* reaction Ru(CH2CHCH2)2(cod)* + O* → Ru(CH2CHCH2)(CH2CCH2)(cod)* + OH* on Ru(0001) precovered with 7.5 O per nm², 1.59 nm² cell, cod: 1,5-cyclooctadiene: RPBE//rev-vdW-DF2 (remark: the clean surface's cell may differ in width) change in apparent activation energy relative to the clean surface, both measured from the gas phase 0.74 eV
* the reaction CH3CH2OH* → CH3CHOH* + H* on Mo(110) precovered with 2.3 (Cp) per nm², 1.75 nm² cell: RPBE//rev-vdW-DF2 (remark: the clean surface's cell may differ in width) change in apparent activation energy relative to the clean surface, both measured from the gas phase 0.70 eV